{"formula": "tetragonal Ba2TiNbO6", "sg": "#123", "case": "neutral H interstitial defect, 30-atom cell, from the pure elements", "xc": "PBEsol", "ΔEf [eV]": 1.27}
{"formula": "monoclinic ordered Ta0.75Nb0.25NO", "sg": "#8", "case": "neutral O vacancy (site 4 of 4), 36-atom cell, from the pure elements", "xc": "MACE-MPA-0 (machine-learned potential)", "ΔEf [eV]": 5.13}
{"formula": "cubic Cs2LiIrC6N6", "sg": "#225", "case": "neutral Cs vacancy, 32-atom cell, from the pure elements", "xc": "PBEsol", "ΔEf [eV]": 5.27}
{"formula": "trigonal TiPtS4", "sg": "#164", "case": "neutral Ti-on-S antisite (next to 3 Ti), 24-atom cell, from the pure elements", "xc": "PET-OMAD-S (machine-learned potential)", "remark": "doubtful: it includes the strain energy of another functional's geometry", "ΔEf [eV]": 2.67}
{"formula": "orthorhombic TaNbO5", "sg": "#25", "case": "neutral O vacancy (site 2 of 7), 28-atom cell, from the pure elements", "xc": "SevenNet-l3i5 (machine-learned potential)", "ΔEf [eV]": 4.86}
{"formula": "TaSnS2", "sg": "P63/mmc", "case": "neutral Sn vacancy, 32-atom cell, from the pure elements", "xc": "PW91", "remark": "doubtful: it includes the strain energy of another functional's geometry", "ΔEf [eV]": 0.57}
{"formula": "rhombohedral LuFeGaO4", "sg": "#160", "case": "neutral Ga-on-Lu antisite, 28-atom cell, from the pure elements", "xc": "PBEsol", "remark": "doubtful: it includes the strain energy of another functional's geometry", "ΔEf [eV]": 5.01}
{"formula": "Ga4AsPSb2", "sg": "Pm", "case": "neutral P-on-Ga antisite (site 1 of 4), 32-atom cell, from the pure elements", "xc": "r²SCAN+D4", "remark": "doubtful: it includes the strain energy of another functional's geometry", "ΔEf [eV]": 2.25}
{"formula": "hexagonal CaCoAuAl9", "sg": "#187", "case": "neutral Co-on-Al antisite (10-fold site), 24-atom cell, from the pure elements", "xc": "PBEsol", "ΔEf [eV]": -0.56}
{"formula": "tetragonal ThSbSe", "sg": "#129", "case": "neutral Se vacancy, 24-atom cell, from the pure elements", "xc": "r2SCAN", "ΔEf [eV]": 4.60}
{"formula": "monoclinic TaNbN", "sg": "#8", "case": "neutral interstitial Ta, 27-atom cell, from the pure elements", "xc": "PBE", "ΔEf [eV]": 9.01}
{"formula": "α-Ge3N4", "case": "neutral Ge vacancy (site 2 of 2), 28-atom cell, N-rich", "xc": "PBEsol", "ΔEf [eV]": 8.90}
{"formula": "tetragonal GeC3", "sg": "#115", "case": "neutral Li interstitial defect, 32-atom cell, C-rich", "xc": "PBEsol", "ΔEf [eV]": 3.53}
{"formula": "tetragonal ordered In0.5Al0.5P", "sg": "#115", "case": "neutral In-on-Al antisite, 32-atom cell, from the pure elements", "xc": "PET-OMat-S (machine-learned potential)", "ΔEf [eV]": 0.79}
{"formula": "2H-WSe2", "case": "neutral W vacancy, under +0.8% of biaxial strain in the (0001) plane, 24-atom cell, Se-rich", "xc": "PBE", "remark": "doubtful: it includes the strain energy of another functional's geometry", "ΔEf [eV]": 2.96}
{"formula": "Ga2CS", "sg": "R3m", "case": "neutral S-on-C antisite, 28-atom cell, from the pure elements", "xc": "MACE-MPA-0 (machine-learned potential)", "ΔEf [eV]": -1.63}
{"formula": "monoclinic Pb2Si3C5", "sg": "#5", "case": "neutral C vacancy (site 2 of 3), 30-atom cell, from the pure elements", "xc": "AM05", "remark": "doubtful: it includes the strain energy of another functional's geometry", "ΔEf [eV]": 0.86}
{"formula": "orthorhombic TaReS2Te2", "sg": "#44", "case": "neutral S-on-Re antisite, 24-atom cell, from the pure elements", "xc": "r2SCAN", "ΔEf [eV]": 2.27}
{"formula": "trigonal YScN2", "sg": "#156", "case": "neutral N vacancy (site 1 of 6), 36-atom cell, from the pure elements", "xc": "PBEsol", "ΔEf [eV]": 3.28}
{"formula": "NiAs-type NiTe", "sg": "#194", "case": "neutral B interstitial defect, under +0.5% of biaxial strain in the (0001) plane, 32-atom cell, Te-rich", "xc": "PBE", "remark": "doubtful: it includes the strain energy of another functional's geometry", "ΔEf [eV]": 3.12}
{"formula": "t-HfO2", "case": "neutral O vacancy, 24-atom cell, Hf-rich", "xc": "PET-OMat-S (machine-learned potential)", "ΔEf [eV]": 0.94}
{"formula": "rhombohedral B6N5P", "sg": "#146", "case": "neutral B-on-P antisite, 48-atom cell, from the pure elements", "xc": "SevenNet-l3i5 (machine-learned potential)", "ΔEf [eV]": -0.77}
{"formula": "monoclinic PtPd2NiSi4", "sg": "#6", "case": "neutral Pd-on-Pt antisite (site 1 of 2), 32-atom cell, from the pure elements", "xc": "PBEsol", "ΔEf [eV]": 0.27}
{"formula": "cubic ZrCo2", "sg": "#227", "case": "neutral Co-on-Zr antisite, 24-atom cell, Zr-rich", "xc": "LDA", "remark": "doubtful: it includes the strain energy of another functional's geometry", "ΔEf [eV]": 2.18}